DFT results

r2SCAN+rVV10 gives the etch step XeF2(g) → F (on 1 C) + XeF (on 1 C) (XeF2 breaking its Xe-F bond) on adsorbate-free diamond(100)-(2×1) with symmetric dimers (lateral cell size: 1.01 nm²) (remark: r2SCAN+rVV10's magnetism here may be an artefact) a scissile F–Xe bond length in the transition structure of 2.15 angstrom and a lower bound on the imaginary frequency of the transition state of 307 cm⁻¹.